[vdW-DF3-opt1] ordered ZnSnP0.5Sb0.5Bi [P1, No. 1] (remark: doubtful: it includes the strain energy of another functional's geometry): excess enthalpy over a mechanical mixture of C2 Zn2Sn2PSb3 and C2 Zn2Sn2PBi3 = -0.666 meV atom⁻¹